Formula; Space group; Method; Remark; Result
SrMgBiI; R-3m; r2SCAN+rVV10 shifted to the HSE06 gap; -; "n(E ⊥ c) at 589 nm 3.26; RI at 589 nm (along c) 2.90"
hexagonal Y3CuAl5; #189; DFT (r2SCAN); -; "plasma energy 3.27 eV; Fermi-surface rms average of v_F 4.05 ×10⁵ m/s; ρ·λ 20.5 ×10⁻¹⁶ Ω m²; lowest free-carrier plasma energy 2.90 eV; maximum Drude plasma frequency 3.44 eV; ρ × λ (best axis) 18.8 ×10⁻¹⁶ Ω m²"
rhombohedral Pb4Gd3BiO14; #166; DFT (r2SCAN); -; Curie–Weiss temperature -7.5 K
monoclinic ordered Mg0.5Zn0.5TiO3; #15; DFT (r2SCAN); -; "minimum Ti–O interatomic distance 1.76 Å; minimum Zn–O interatomic distance 2.05 Å; minimum Mg–O interatomic distance 2.08 Å"
triclinic Hg12SnF7; #1; r2SCAN+rVV10; -; average volume per atom 21.4 A^3/atom
orthorhombic CsPaMoO6; #74; DFT (r2SCAN); -; "electron occupation of the 4d subshell per molybdenum atom 3.3; band center ε_4d − E_VBM of occupied Mo states -4.28 eV; electron occupation of the 2p subshell per oxygen atom 4.7; band center ε_2p − E_VBM of occupied O states -2.16 eV"
MgNi2Zn2; P4/mbm; DFT (r2SCAN); metallic, and in good metals electrons carry most of the heat; "B/G 2.36; longitudinal sound velocity 5.35 km/s; shear-wave speed c_s 2.78 km/s; average sound speed v_avg 3.11 km/s; T_D 393 K; glass limit of κ_lat 1.1 W m-1 K-1"
monoclinic Ca2Cu3Ga2; #12; DFT (r2SCAN); -; "plasma energy 4.12 eV; Fermi-surface rms average of v_F 5.70 ×10⁵ m/s; ρ·λ 18.3 ×10⁻¹⁶ Ω m²; lowest free-carrier plasma energy 2.58 eV; maximum Drude plasma frequency 5.50 eV; ρ × λ (best axis) 11.6 ×10⁻¹⁶ Ω m²"